Simulation summary

Task: estimate the MACE-MPA-0 (machine-learned potential) result for the MnCo3(0001) surface [R-3m, rhombohedral] (15.8 Å film).
Answer: γ_surf 2.06 J/m^2

Q: What does GGA-PBEsol give for the La2IrPd(010) surface [Amm2, orthorhombic] (5.9 Å film)?
A: The γ_surf is 1.30 J/m^2.

Q: What does HSE give for the FeB4(10-10) surface [P63/mmc, hexagonal] (7.4 Å film) (remark: doubtful: it includes the strain energy of another functional's geometry)?
A: The γ_surf is 2.43 J/m^2.

Task: estimate the GGA-PBEsol result for the (010) surface of Sr3Cd2P4 [C2/m] (8.6 Å film).
Answer: γ_surf 0.86 J/m^2

Task: estimate the SevenNet-l3i5 (machine-learned potential) result for the WAgCu(100) surface [I4mm, tetragonal] (10.9 Å film).
Answer: γ_surf 1.99 J/m^2

Task: estimate the PET-OMat-S (machine-learned potential) result for the Nb3W3Mo2(100) surface [Immm, orthorhombic] (9.0 Å film).
Answer: γ_surf 2.70 J/m^2

Task: estimate the GGA-PBEsol result for the Fr4RbBr5(010) surface [Immm, orthorhombic] (3.6 Å film).
Answer: γ_surf 0.10 J/m^2

Task: estimate the HSE result for the TlSe-type InGaSe2(100) surface [I4/mcm, tetragonal] (12.1 Å film) (remark: doubtful: it includes the strain energy of another functional's geometry).
Answer: γ_surf 0.12 J/m^2

Task: estimate the BEEF-vdW result for the InGa4As5(010) surface [Cm, monoclinic] (6.1 Å film) (remark: doubtful: it includes the strain energy of another functional's geometry).
Answer: γ_surf 0.59 J/m^2

Q: What does PET-OMat-S (machine-learned potential) give for the (100) surface of BaZnIn3 [I4mm] (9.4 Å film)?
A: The γ_surf is 0.51 J/m^2.

Q: What does HSE03 give for the Au2Al(110) surface [Fm-3m, cubic] (12.7 Å film) (remark: doubtful: it includes the strain energy of another functional's geometry)?
A: The γ_surf is 0.87 J/m^2.

Q: What does GGA-PBEsol give for the Pt2Ag3(10-11) surface [R-3m, rhombohedral] (4.8 Å film)?
A: The γ_surf is 1.64 J/m^2.

Q: What does GGA-PBEsol give for the Cr2CoGe(110) surface [F-43m, cubic] (8.1 Å film) (remark: doubtful)?
A: The γ_surf is 2.24 J/m^2.

Task: estimate the r²SCAN result for the (001) surface of Hf2Zn3 [Cmcm] (8.4 Å film).
Answer: γ_surf 1.85 J/m^2

Q: What does r²SCAN+rVV10 give for the (010) surface of Sc6Zn5Sn [Cmmm] (7.1 Å film)?
A: The γ_surf is 1.63 J/m^2.

Task: estimate the r²SCAN result for the Ag2TeI4(101) surface [I4/m, tetragonal] (11.0 Å film).
Answer: γ_surf 0.09 J/m^2

Q: What does BEEF-vdW give for the SrCaInN(001) surface [Cmcm, orthorhombic] (9.9 Å film) (remark: doubtful: it includes the strain energy of another functional's geometry)?
A: The γ_surf is 0.56 J/m^2.

Q: What does SevenNet-0 (machine-learned potential) give for the Ca2AlGeAs(010) surface [P21/m, monoclinic] (8.5 Å film)?
A: The γ_surf is 0.71 J/m^2.

Q: What does DFT-LDA give for the (110) surface of CrNiN2 [I-42d] (9.1 Å film) (remark: doubtful: it includes the strain energy of another functional's geometry)?
A: The γ_surf is 1.88 J/m^2.

Q: What does HSE12s give for the NbPt6Ni2(100) surface [C2/m, monoclinic] (22.0 Å film) (remark: doubtful: it includes the strain energy of another functional's geometry)?
A: The γ_surf is 1.77 J/m^2.

Q: What does MS1 give for the (010) surface of Ca2ScBiO6 [P21/c] (5.8 Å film) (remark: doubtful: it includes the strain energy of another functional's geometry)?
A: The γ_surf is 1.19 J/m^2.

Task: estimate the PET-OMat-S (machine-learned potential) result for the (010) surface of YMoN3 [P21/m] (7.3 Å film).
Answer: γ_surf 1.02 J/m^2

Task: estimate the r²SCAN result for the PdCu8(100) surface [I4/mmm, tetragonal] (3.8 Å film).
Answer: γ_surf 1.79 J/m^2

Q: What does r²SCAN+SOC give for the (001) surface of HfPo [Fm-3m] (11.9 Å film) (remark: doubtful: it includes the strain energy of another functional's geometry)?
A: The γ_surf is -1.40 J/m^2.